compound; symmetry; case; theory; remark; substitutional energy [eV]
ScRhGaAl4; No. 123; substitutional cadmium on the aluminum site (Cd_Al), 1 of 16 replaced; HSE06; -; 0.9
Ge2Sb2SeTe4; No. 8; substitutional tin on the antimony site (Sn_Sb) (next to 2 Se and 4 Te), 1 of 8 replaced; r2SCAN+rVV10; doubtful; -0.3
In4N2AsSb; No. 25; substitutional phosphorus on the arsenic site (P_As), 1 of 4 replaced; MACE-MPA-0 (machine-learned potential); -; -0.1
n = 2 Ruddlesden–Popper Sr3Ti2O7; -; substitutional zirconium on the titanium site (Zr_Ti), 1 of 8 replaced; PET-OMat-S+D3(BJ) (machine-learned potential); -; -0.3
Sr5Au2Ga; No. 69; substitutional mercury on the gallium site (Hg_Ga), 1 of 4 replaced; r2SCAN; -; -0.4
W2Ag2CuAl3; No. 99; substitutional zirconium on the tungsten site (Zr_W) (next to 4 Ag, 4 Al and 4 Cu), 1 of 8 replaced; GAM; doubtful: it includes the strain energy of another functional's geometry; -1.7
Cr3Mn3Te8; No. 166; substitutional magnesium on the manganese site (Mg_Mn) (6-fold site), 1 of 6 replaced; PBEsol; -; -1.5
YTaGe; No. 139; substitutional niobium on the tantalum site (Nb_Ta), 1 of 10 replaced; r2SCAN; -; -0.2
Sn2GeSi2; P1; Sb substituting for Sn (site 2 of 4), 1 in 12; r2SCAN+SOC; doubtful: it includes the strain energy of another functional's geometry; 0.6
Nb2Ni2GeSi; No. 99; substitutional titanium on the niobium site (Ti_Nb) (next to 4 Ge, 4 Nb, 4 Ni and 1 Si), 1 of 8 replaced; vdW-DF-cx; doubtful: it includes the strain energy of another functional's geometry; -0.3
GeC; No. 156; substitutional aluminum on the germanium site (Al_Ge) (site 5 of 5), 1 of 15 replaced; LAK; doubtful: it includes the strain energy of another functional's geometry; 0.0
InGa2Al3As6; No. 146; substitutional phosphorus on the arsenic site (P_As) (site 2 of 4), 1 of 24 replaced; LDA; -; -0.2
LaRu4Cu3O12; No. 204; substitutional nitrogen on the oxygen site (N_O), 1 of 24 replaced; HSE06; doubtful: the cells may differ in a second way, such as a distortion that only some of them made, so their differences needn't come from the stated change; 1.7
L12 NbRu3; -; substitutional platinum on the ruthenium site (Pt_Ru), 1 of 24 replaced; PET-MAD-S 1.6 (machine-learned potential); -; -1.2
TlHgAsS3; No. 64; substitutional gallium on the mercury site (Ga_Hg), 1 of 4 replaced; TM; -; -0.4
MgHf2C; No. 166; substitutional boron on the carbon site (B_C), 1 of 13 replaced; PET-MAD-S 1.6 (machine-learned potential); -; 1.2